Simulation summary

Hf4C3N (Pm-3m, cubic), Y(Hf) (next to 4 C and 2 N), doped with 12.5% yttrium by r²SCAN → a-axis length 4.650 Å, avg. dopant–NN distance (6 neighbors) 2.388 Å, ΔV/V (per-atom volumes) 3.081 %
LiO4I (I41/a), sheet, 3 layers by PBEsol+D3 (remark: doubtful) → hole effective mass (harmonic mean over directions) 3.364 m₀
HfSiO4 (F-43m, cubic), (110) face, 11.7 Å slab by PBE0@PBE → computed electronic band gap 3.39 eV; vs experiment: bulk HfSiO4 (amorphous): band gap 6.0 eV
ordered In0.4Ga0.2Al0.4P (R3m, rhombohedral), (11-20) face, 8.0 Å slab by r²SCAN → electron affinity (EA) 4.00 eV
O3-type NaCrS2, V(Cr)[0], supercell of 28 atoms by GGA-PBEsol → computed max. energy gap near EF 0.525 eV, computed E_LUMO − E_HOMO 0.000 eV
TaNbWSe4S2 (Cm, monoclinic) by r²SCAN+D3(BJ)-ATM (remark: doubtful: it includes the strain energy of another functional's geometry) → ΔEf -0.96 eV per atom
YOI (P4/nmm, tetragonal) by PBE+D3(BJ) → second-order elastic constant C44 13.11 GPa, Poisson's ratio (Hill) 0.217
YNbMo4 (F-43m, cubic), V(Mo)[0], supercell of 24 atoms by GGA-PBE → DOS within ~0.4 eV of EF 0.873 states/eV per atom
PdPtSTe (R3m), sheet, 2 layers by rev-vdW-DF2 → DOS within ~0.2 eV of EF 0.554 states/eV per atom
ZnIn2S4 (P6_3mc, hexagonal), Fe(Zn), 1 out of 6 by r²SCAN+D3(BJ) → a-axis length 3.875 Å, c lattice constant 24.48 Å, avg. dopant–NN distance (4 neighbors) 2.317 Å, ΔV/V (per-atom volumes) 0.230 %
α-Tl, (0001) face, 11.1 Å slab by GGA-PBEsol (remark: doubtful: it includes the strain energy of another functional's geometry) → surface energy σ 0.36 J m-2; vs experiment: Tl (phase not stated): mean surface energy 0.562 J/m² (545 K, in vacuum or argon)
NiAg3 (P4/mmm, tetragonal), (110) face, 8.0 Å slab by GGA-PBEsol → surface energy σ 1.30 J m-2
rock-salt PbSe (Fm-3m), (110) surface, 8.6 Å film by r²SCAN → electron affinity (EA) 3.42 eV; vs experiment: PbSe (Fm-3m): electron affinity 4.2 eV
FeRh2Ni (P-6m2, hexagonal) by GGA-PBEsol (remark: doubtful) → mean atomic volume 12.0 Å³/atom
PbTiCl6 (R3, rhombohedral), two-dimensional (2D) nanosheet, 2-layer stack by PBE+D3(BJ) → computed minimum direct band gap 1.962 eV
orthorhombic WP2, (010) face, 16.7 Å slab by LDA (remark: doubtful: it includes the strain energy of another functional's geometry) → surface energy σ 1.84 J m-2